First-principles data

compound & space group & theory & result \\
\hline
Y3PdIn2Al3 & P-62m & r2SCAN & σ_abs/V for a small spherical nanoparticle in water at λ = 400–700 nm 14 μm²/μm³; σ_abs/V for a small spherical nanoparticle in water at λ = 700–1350 nm 4.7 μm²/μm³ \\
Au2Bi intermetallic & I4/mmm & r2SCAN & Drude plasma energy ħΩ_p 6.81 eV; rms electron group velocity at EF 10.7 ×10⁵ m/s; bulk resistivity × electron mean free path 11.8 ×10⁻¹⁶ Ω m²; lowest Drude plasma frequency 6.67 eV; ωp,max 6.89 eV; ρλ product along the best axis 11.5 ×10⁻¹⁶ Ω m² \\
potassium iodate (KIO3) & R3c & r2SCAN & electron occupation of the 3p subshell per potassium atom 6.0; barycentre of the filled part of the K 3p band referenced to the valence band edge Ev -11.76 eV; electron occupation of the 5p subshell per iodine atom 2.2; barycentre of the filled part of the I 5p band referenced to the valence band edge Ev -5.09 eV; electron occupation of the 2p subshell per oxygen atom 5.0; barycentre of the filled part of the O 2p band referenced to the valence band edge Ev -2.29 eV \\
Ba2RhAg intermetallic & R3m & r2SCAN+rVV10 & Drude plasma energy ħΩ_p 1.81 eV; rms electron group velocity at EF 4.33 ×10⁵ m/s; bulk resistivity × electron mean free path 68.8 ×10⁻¹⁶ Ω m²; lowest Drude plasma frequency 1.56 eV; ωp,max 2.22 eV; ρλ product along the best axis 48.5 ×10⁻¹⁶ Ω m² \\
LaRh2Ga5 & Immm & r2SCAN & ε2 at 0.5 eV excluding the intraband (Drude) term 46; ε2 at 0.75 eV excluding the intraband (Drude) term 36; ε2 at 1 eV excluding the intraband (Drude) term 33; ε2 at 1.25 eV excluding the intraband (Drude) term 28; ε2 at 1.5 eV excluding the intraband (Drude) term 24; ε2 at 2 eV excluding the intraband (Drude) term 18 \\
barium copper tantalum sulfide Ba2CuTaS6 & P-3m1 & r2SCAN & main component Vzz of the EFG tensor at S 9.16 ×10²¹ V/m²; EFG asymmetry (S) 0.22; S quadrupolar coupling constant CQ (absolute value) 15.4 MHz; highest-frequency S NQR line 7.75 MHz \\
cesium lanthanum protactinium selenide Cs4La3PaSe8 & R-3m & r2SCAN+rVV10 & La 5d partial density of states at the Fermi level per eV per La atom 0.67; La 4f partial density of states at the Fermi level per eV per La atom 0.041; Pa 6d partial density of states at the Fermi level per eV per Pa atom 0.59; Pa 5f partial density of states at the Fermi level per eV per Pa atom 2.44; Se 4p partial density of states at the Fermi level per eV per Se atom 0.038 \\
actinium cobalt oxide AcCo4O8 & C2/m & r2SCAN+U & Bader volume averaged over Co sites 7.0 Å^3; Bader volume averaged over Ac sites 25.2 Å^3; Bader volume averaged over O sites 13.0 Å^3 \\